At the PBEsol + Boltzmann transport level, LuRh3B2 (space group P6/mmm) (remark: the same calculation in r2SCAN missed its lab check; the mean free path is too short for Boltzmann transport to be reliable) shows a ρph along the a axis at 373 K of 104 micro-ohm cm, an electrical resistivity due to phonon scattering at 373 K, current along c of 17.4 micro-ohm cm and an average electrical resistivity over crystal directions at 373 K, phonon scattering only of 39.1 micro-ohm cm. At the DFT (r2SCAN) level, a Ga atom (neighbours O at 1.80, 1.85 and 1.96 Å; H at 1.56 Å; nearest metal Zn at 2.81 Å; 1.56 Å from the defect) at interstitial H (charge -1; as H on metal; nearest metals Ga at 1.6 Å, In at 2.5 Å, In at 2.5 Å, Zn at 2.6 Å and Ga at 2.6 Å) in amorphous InGaZnO4 of low density (5.53 g/cm³) (remark: such values missed their lab check; a learned potential made the glass; usually not the lowest form at this charge) shows a ⁷¹Ga quadrupole coupling constant (C_Q) of 24.6 MHz and an EFG tensor asymmetry of 0.49.